Computed values

- C10H12N2O [P-1]: r²SCAN+rVV10 shifted to the HSE06 gap Abbe coefficient 13